Simulation summary

We ran EAM (force field) on PtNi2Cu4 (space group R3m) and found that its B_0 is 140 GPa.